- α-gallium mononitride, Fe–H defect pair (Fe_{Ga}–H_{i}), charge 0, spin 2, about Cs symmetry, nucleus: Ga with 4 N at 1.92 to 1.96 Å, 3.4 Å from the atom with the most spin: HSE06 (remark: the isotropic part lacks core polarization) ⁶⁹Ga isotropic hyperfine coupling 11.8 MHz, anisotropic part (A∥ − a_iso)/2 of the ⁶⁹Ga hyperfine interaction 1.13 MHz